{"compound": "interfacial diffusion of Ge at the Cu(111)/TaN(0001) coincidence interface with Ta-terminated WC-type TaN", "system": "coincidence-site match of 4:3 surface cells, θ = 30°, TaN strain -0.6%, -0.6%", "method": "DFT-PBEsol", "remark": "the same calculation in r2SCAN missed its lab check; an idealized interface; may depend on the cell's width", "Em(Ge_i) along [-101], interstitial or interstitialcy [eV]": 0.28, "Em(Ge_i) along [1-21], interstitial or interstitialcy [eV]": 0.28}